DFT results

orthorhombic FeSbO4 (Cmmm, No. 65) by r2SCAN+U, with HSE06's ε∞ => maximum zone-center phonon frequency with LO-TO splitting 794 cm-1
rhombohedral ScGeSe3 (R-3, No. 148) by r2SCAN+rVV10 => G 20 GPa, Young's modulus E 50 GPa
NaSbTe2 (Fd-3m), (210) surface by r2SCAN+rVV10 => surface energy σ 0.36 J m⁻²
α-As2Te3 (C2/m), temperature: 600, bands: hse06, carriers: electrons, doping: 19 by strained cells' levels (r2SCAN, without spin-orbit coupling) => electron deformation potential 3.2 eV
rhombohedral Ta2O3 (R-3, No. 148) by DFT (r2SCAN) => net magnetization 0.00 μB/atom
spinel ZnY2S4 by r2SCAN+rVV10 => G 32 GPa, Young's modulus E 83 GPa
WMoO6 (P21/c) by r2SCAN+U with the gap of HSE06, with independent particles => film extinction coefficient at 248 nm 1.46, film n at 248 nm 2.94
tetragonal Al6MgSiSb8 (P-42m, No. 111) by a learned potential, at 300 K with vibrations, on a structure that the potential relaxed and DFT didn't => finite-temperature volume V at room temperature (MLIP, vibrations included) 29.16 Å3/atom